[r²SCAN] orthorhombic Sr₂BiVO₆ (Cmc2₁): powder d_eff = 1.31 pm/V, largest second-harmonic generation d coefficient for all-parallel polarisations = 2.47 pm/V, Miller's delta = 0.072 pm/V
[r2SCAN+SOC] Li2CeN2 (P-3m1), holes (remark: The undoped crystal's own electrons and holes change the coefficient by 10 μV/K or more up to 10¹⁸ per cm³ at 900 K, and the second set's often at heavier doping and lower temperature too. Those values hang on the gap, and on giving electrons and holes the same relaxation time. r2SCAN usually makes a gap too narrow. HSE06 gives these bands a gap of 2.68 eV): Seebeck coefficient at 300 K and a carrier concentration of 1e+18 cm⁻³ = 560 μV K⁻¹, Seebeck coefficient at 300 K and a carrier concentration of 1e+19 cm⁻³ = 363 μV K⁻¹, Seebeck coefficient at 300 K and a carrier concentration of 1e+20 cm⁻³ = 179 μV K⁻¹, Seebeck coefficient at 300 K and a carrier concentration of 1e+21 cm⁻³ = 82 μV K⁻¹